Simulation summary

When PdS₂ [Pnnm] is calculated with DFT (r2SCAN), the reflectivity at 450 nm is 35 %, the reflectivity at 550 nm is 30 %, the reflectivity at 633 nm is 38 % and the reflectivity at 650 nm is 40 %.
We ran DFT (r2SCAN) on Ga₄Y [P2₁/m] and found that its reflectivity at 450 nm is 62 %, its reflectivity at 550 nm is 59 %, its reflectivity at 633 nm is 59 % and its reflectivity at 650 nm is 59 %.
We ran DFT (r2SCAN) on NbZr₂ [C2/m] and found that its reflectivity at 450 nm is 52 %, its reflectivity at 550 nm is 53 %, its reflectivity at 633 nm is 56 % and its reflectivity at 650 nm is 58 %.
We ran DFT (r2SCAN) on Ga₂Zn₂Pt₂Mg [R3̄m] and found that its reflectivity at 450 nm is 44 %, its reflectivity at 550 nm is 61 %, its reflectivity at 633 nm is 78 % and its reflectivity at 650 nm is 79 %.
We ran DFT (r2SCAN) on Li7Ge2 [Cmmm] and found that its reflectivity at 450 nm is 47 %, its reflectivity at 550 nm is 52 %, its reflectivity at 633 nm is 50 % and its reflectivity at 650 nm is 49 %.
We ran DFT (r2SCAN) on ZnCuRhTi [F4̄3m] and found that its reflectivity at 450 nm is 48 %, its reflectivity at 550 nm is 51 %, its reflectivity at 633 nm is 53 % and its reflectivity at 650 nm is 52 %.
We ran DFT (r2SCAN) on BaPdAs2 [Cmcm] and found that its reflectivity at 450 nm is 34 %, its reflectivity at 550 nm is 42 %, its reflectivity at 633 nm is 53 % and its reflectivity at 650 nm is 54 %.
We ran DFT (r2SCAN) on BiRh₇ [Fm3̄m] and found that its reflectivity at 450 nm is 63 %, its reflectivity at 550 nm is 75 %, its reflectivity at 633 nm is 73 % and its reflectivity at 650 nm is 73 %.
When Sn₂Y₆TeSe₃ [C2/m] is calculated with r2SCAN+rVV10, the reflectivity at 450 nm is 35 %, the reflectivity at 550 nm is 36 %, the reflectivity at 633 nm is 36 % and the reflectivity at 650 nm is 36 %.
When AuAgLa₂ [Pm] is calculated with DFT (r2SCAN), the reflectivity at 450 nm is 40 %, the reflectivity at 550 nm is 56 %, the reflectivity at 633 nm is 65 % and the reflectivity at 650 nm is 66 %.
When V₆Li₂O₁₃ [C2/m] is calculated with r2SCAN+U, the reflectivity at 450 nm is 15 %, the reflectivity at 550 nm is 16 %, the reflectivity at 633 nm is 18 % and the reflectivity at 650 nm is 18 %.
We ran DFT (r2SCAN) on HfZr2Se4 [C2/m] and found that its reflectivity at 450 nm is 28 %, its reflectivity at 550 nm is 24 %, its reflectivity at 633 nm is 35 % and its reflectivity at 650 nm is 40 %.
When BaMg2Cu [Cmcm] is calculated with DFT (r2SCAN), the reflectivity at 450 nm is 67 %, the reflectivity at 550 nm is 63 %, the reflectivity at 633 nm is 57 % and the reflectivity at 650 nm is 57 %.
When Sr2MgRh4Ge3 [P-4m2] is calculated with DFT (r2SCAN), the reflectivity at 450 nm is 56 %, the reflectivity at 550 nm is 52 %, the reflectivity at 633 nm is 57 % and the reflectivity at 650 nm is 57 %.
We ran DFT (r2SCAN) on In₃CuCa₄ [P4/mmm] and found that its reflectivity at 450 nm is 52 %, its reflectivity at 550 nm is 54 %, its reflectivity at 633 nm is 65 % and its reflectivity at 650 nm is 66 %.
We ran DFT (r2SCAN) on W₅Ti [Cmmm] and found that its reflectivity at 450 nm is 52 %, its reflectivity at 550 nm is 54 %, its reflectivity at 633 nm is 57 % and its reflectivity at 650 nm is 58 %.